## wurtzite GaN [P63mc], Mg on Ga's site next to P on N's site, charge 0, spin 1/2, about C3v symmetry, nucleus: N with 4 Ga at 1.95 to 1.96 Å, 3.26 Å from the atom with the most spin, mean of 3 alike
HSE06 results
isotropic hyperfine parameter A_iso of ¹⁴N: 5.18 MHz
nitrogen-14 anisotropic hyperfine parameter (A∥ − a)/2: 2.51 MHz
C_Q(¹⁴N): 0.36 MHz
asymmetry parameter of the electric-field-gradient (EFG) tensor: 0.17
atomic spin population (Voronoi partitioning): 0.046 electrons
s contribution to the site's PAW-sphere spin magnetisation: 0.002 electrons

## wurtzite AlN, defect pair of a Ge dopant on an Al site and a Ca dopant on an Al site, charge +1, spin 1/2, about C1 symmetry, nucleus: N with 4 Al at 1.86 to 1.91 Å, 2.78 Å from the atom with the most spin
HSE06 results
isotropic hyperfine parameter A_iso of ¹⁴N: 4.06 MHz
nitrogen-14 anisotropic hyperfine parameter (A∥ − a)/2: 3.18 MHz
C_Q(¹⁴N): -0.09 MHz
atomic spin population (Voronoi partitioning): 0.055 electrons
s contribution to the site's PAW-sphere spin magnetisation: 0.002 electrons
net p-electron spin within the atom's projector augmented-wave sphere: 0.041 electrons

## h-BN, defect pair of a Be dopant on a B site and a B antisite on the N site, at the measured lattice, charge 0, spin 1/2, about Cs symmetry, nucleus: N with 3 B at 1.41 to 1.46 Å, 2.66 Å from the atom with the most spin, mean of 2 alike
DD-PBE0 on HSE06 geometries results
isotropic hyperfine parameter A_iso of ¹⁴N: 0.85 MHz
nitrogen-14 anisotropic hyperfine parameter (A∥ − a)/2: 1.62 MHz
atomic spin population (Voronoi partitioning): 0.029 electrons

## β-Si₃N₄, Ir at an interstitial site, charge -2, spin 1/2, about C3h symmetry, nucleus: N with 3 Si at 1.73 to 1.79 Å, 2.57 Å from the atom with the most spin, mean of 3 alike
DD-PBE0 on HSE06 geometries results
remark: this charge is never the stable one
isotropic hyperfine parameter A_iso of ¹⁴N: 11.7 MHz
nitrogen-14 anisotropic hyperfine parameter (A∥ − a)/2: 3.71 MHz
C_Q(¹⁴N): -1.39 MHz
atomic spin population (Voronoi partitioning): 0.068 electrons